Calculated properties

Task: estimate the HSE06 on r²SCAN geometries result for an In atom (bonded to 6 O; 3.83 Å from the defect) at an O vacancy (charge 0; the missing O was bonded to 2 In and 2 Zn; nearest metals In at 1.6 Å, In at 1.9 Å, Zn at 2.4 Å, Zn at 3.1 Å and Ga at 3.6 Å) in amorphous InGaZnO4 of low density (5.53 g/cm³) (remark: such values missed their lab check, which had only other elements; a learned potential made the glass; the sign means little, as η is near 1).
Answer: ¹¹⁵In quadrupole coupling C_Q (eQV_zz/h) 118 MHz